crystal & symmetry & case & functional & remark & result \\
\hline
MnZrO3 & R-3 & Mn_i^× defect, supercell size: 40 atoms & DFT-LDA & - & net spin magnetization integrated over the cell 3.032 Bohr magnetons; maximum local spin moment 4.654 Bohr magnetons \\
Li6SbBi & R-3m & Mg_Li defect (next to 1 Bi, 10 Li and 3 Sb), -0.5% equibiaxial strain in (0001) ∥ cubic {111}, replacing 1 in every 24 & SCAN & doubtful: the moment doesn't fit the electron count, so bands are partly filled on this k-mesh & net spin magnetization integrated over the cell 0.778 Bohr magnetons; maximum local spin moment 0.027 Bohr magnetons \\
Ge5Si & P3m1 & As_Si defect (site 2 of 2), on 1 of 6 sublattice sites & GGA-PBEsol & doubtful & net spin magnetization integrated over the cell 0.341 Bohr magnetons; maximum local spin moment 0.024 Bohr magnetons \\
Cu2GaScO4 & P-3m1 & V_Sc^× defect, supercell size: 32 atoms & GGA-PBEsol & - & net spin magnetization integrated over the cell 3 Bohr magnetons; maximum local spin moment 0.216 Bohr magnetons \\
Ni2AlO4 & I41/amd & Co_Ni defect, on 1 of 8 sublattice sites & r2SCAN meta-GGA & not the ground state & net spin magnetization integrated over the cell 1.25 Bohr magnetons; maximum local spin moment 1.522 Bohr magnetons \\
Mo4S3Se4Te & P3m1 & neutral Mo vacancy (site 2 of 4), 48-atom cell & HSE06 hybrid DFT & doubtful & net spin magnetization integrated over the cell 2 Bohr magnetons \\
ordered WSe1.25Te0.75 & P3m1 & Sb_Se defect (site 3 of 5), on 1 of 15 sublattice sites & DFT-LDA & doubtful & net spin magnetization integrated over the cell 0.212 Bohr magnetons; maximum local spin moment 0.046 Bohr magnetons \\
ordered HfGe0.5Si0.5O4 & I-4 & Nb_Hf defect (site 1 of 2), on 1 of 4 sublattice sites & revPBE & doubtful & net spin magnetization integrated over the cell 1 Bohr magnetons \\
ordered In0.25Ga0.75Te0.5Se0.5 & P3m1 & As_Se defect (site 1 of 2), 12.5% As-doped & DFT-LDA & doubtful & net spin magnetization integrated over the cell 0.172 Bohr magnetons; maximum local spin moment 0.010 Bohr magnetons \\
Zn6S4SeTe & P3m1 & Sb_Te defect, on 1 of 4 sublattice sites & GGA-PBEsol & doubtful: the moment doesn't fit the electron count, so bands are partly filled on this k-mesh & net spin magnetization integrated over the cell 0.556 Bohr magnetons; maximum local spin moment 0.115 Bohr magnetons \\
MoSTe & P-3m1 & Mo_Te^× defect, +3% biaxial strain in the (0001) plane of the ordered structure, 24-atom supercell & rev-vdW-DF2 & doubtful & net spin magnetization integrated over the cell 2.001 Bohr magnetons \\
Sr3Mg5AlSb6 & C2/m & pair in the close arrangement & GGA-PBEsol & doubtful & net spin magnetization integrated over the cell 0.366 Bohr magnetons; maximum local spin moment 0.014 Bohr magnetons; defect–defect interaction energy (negative if attractive) -0.111 eV \\
Cd3MgS2Se2 & Cmm2 & neutral Cd vacancy (site 2 of 2), 32-atom cell & GGA-PBEsol & doubtful: the moment doesn't fit the electron count, so bands are partly filled on this k-mesh & net spin magnetization integrated over the cell 0.889 Bohr magnetons; maximum local spin moment 0.160 Bohr magnetons \\
yttrium indium oxide (YInO3) & R3c & Ce_In defect, 12.5% Ce-doped & RPBE & doubtful: the moment doesn't fit the electron count, so bands are partly filled on this k-mesh & net spin magnetization integrated over the cell 0.600 Bohr magnetons; maximum local spin moment 0.565 Bohr magnetons \\
willemite-II Si3N4 & I-43d & O substituting for N, 1 in 16 & HSE06 hybrid DFT & doubtful & net spin magnetization integrated over the cell 0.000 Bohr magnetons; maximum local spin moment 0.000 Bohr magnetons \\
ordered Hf0.25Zr0.75O2 & P-4m2 & V_Zr^× defect (site 1 of 2), supercell size: 48 atoms & GGA-PBE & - & net spin magnetization integrated over the cell 4 Bohr magnetons; maximum local spin moment 0.623 Bohr magnetons \\